First-principles data

At the B3LYP-D4/C-PCM level, the intermediate in the aqueous cleavage of the Si-O bond of SiH(OH)2-OSiH3 (a cluster model of hydrogen silsesquioxane) by water (3 further explicit waters, in pure water, associative path; at this point: adduct) shows a Si–O_LG distance (LG: leaving group) of 1.829 Å.